First-principles data

WRh2Cu (I4/mmm) was studied in PBEsol+DMFT, where its maximum dynamically screened moment of a d shell in the paramagnetic state equals 0.049 Bohr magnetons, its instantaneous d-shell moment (maximum over sites) equals 1.244 Bohr magnetons and its ratio of the quasiparticle effective mass to the band mass equals 1.060.